When a surface Ti atom (bonded to 8 Si, and to Cl of the adsorbate; 0.1 Å above the adsorbate-free surface's top heavy atom) beside reacted Si2Cl6 (split into Cl2Si2 (on Si and Ti), 3 × Cl (on Ti) and Cl (on Si and Ti)) on pristine C54 TiSi2(001) (coverage 0.64 × 10¹⁴ cm⁻²) is calculated with r2SCAN+rVV10 (remark: the thin slab distorts; the surface is metastable, as it has a lower form; other products may be lower), the shortest Ti–Si bond is 2.61 angstrom, the longest Ti–Si bond length is 2.92 angstrom and the length of the Ti-Cl bond to the adsorbed species is 2.24 angstrom.